Simulation summary

Within r2SCAN, TiLiNaF₆ (P312, no. 149) is found to have an εs of 10.0.
Within r2SCAN+D3(BJ), BF2 (P21/c) (at 1 GPa) is found to have a lowest ω_opt(Γ) (< 0 if imaginary) of 44.65 1/cm.